Calculated properties

Compound  System  Method  Remark  Initial-state O 1s chemical shift referenced to the substrate signal [eV]
hydroxylated α-cristobalite SiO2(101) (single silanols, 4.9 OH/nm²)  O atom (in C9H24HfN3O3; bonded to O and C; accepting 2 H bonds from O) of the adsorbed product of the step O-Hf(NEtMe)3* + O3 → O-Hf(NEtMe)2(NMeCHMe-OOOH)* (earlier: Hf(NEtMe)4 binds at O-H and loses NEtMe as HNEtMe), coverage 0.61 per nm²  r2SCAN ΔSCF on r2SCAN+rVV10 geometries  its lab check passed, but had no case like this; the product may have lower forms  1.64